Compound  Space group  Case  Theory  Remark  Smallest-magnitude principal value of the ⁶⁹Ga hyperfine tensor [MHz]  ⁶⁹Ga A-tensor eigenvalue of intermediate magnitude [MHz]  Gallium-69 hyperfine parameter along the principal axis of strongest coupling [MHz]
monoclinic IGZO  #10  defect pair of a lithium atom occupying a zinc lattice site and a magnesium atom occupying a zinc lattice site, Ga and Zn ordered in rows, charge +1, spin 1, about Cs symmetry, nucleus: Ga with 5 O at 1.87 to 2.12 Å, 1.92 Å from the atom with the most spin, mean of 2 alike  HSE06  the isotropic part lacks core polarization  -40.0  -41.1  -42.3
monoclinic gallium oxide  -  lithium atom occupying a gallium lattice site, charge +1, spin 3/2, on the Ga site with 4 O at a mean 1.84 Å, about Cs symmetry, nucleus: Ga with 4 O at 1.83 to 1.86 Å, 5.33 Å from the atom with the most spin  HSE06  the ground state is unsure; the isotropic part lacks core polarization  -12.1  -12.9  -13.0